DFT results

crystal  symmetry  case  method  remark  orbital MR (B ⊥ I, Bλ = 100 T nm, three-axis average) [%]  orbital MR (B ⊥ I, Bλ = 1000 T nm, three-axis average) [%]  longitudinal orbital MR (three-axis average, field × mean free path = 100 T nm) [%]  longitudinal orbital MR (three-axis average, field × mean free path = 1000 T nm) [%]
orthorhombic GeIrSc  Pnma  r2SCAN-relaxed structure, b < a < c  r2SCAN + Boltzmann transport with a constant mean free path  not checked against measurements  1.1  42  0.40  9.0
hexagonal B4Rh5  P6_3/mmc  crystal structure from r2SCAN  r2SCAN + Boltzmann transport with a constant mean free path  not checked against measurements  2.4  56  1.2  19
tetragonal Au2Si2Sr  I4/mmm  crystal structure from r2SCAN  LAK + Boltzmann transport with a constant mean free path  not checked against measurements  0.80  25  0.27  9.8
B2 OsTi  Pm-3m  crystal structure from r2SCAN  PBEsol + Boltzmann transport with a constant mean free path  not checked against measurements  0.71  39  0.081  1.4
π-phase Al9FeMg3Si5  -  crystal structure from r2SCAN  r2SCAN + Boltzmann transport with a constant mean free path  not checked against measurements  2.1  67  1.2  22
L12 GeNi3  -  crystal structure from r2SCAN  r2SCAN + Boltzmann transport with a constant mean free path  not checked against measurements  0.79  33  0.12  2.1
tetragonal LuRu2Si2  I4/mmm  crystal structure from r2SCAN  HSE06 + Boltzmann transport with a constant mean free path  not checked against measurements  0.37  15  0.16  7.6
hexagonal CuPbY  P6_3mc  crystal structure from r2SCAN  r2SCAN + Boltzmann transport with a constant mean free path  not checked against measurements  1.2  80  0.20  6.6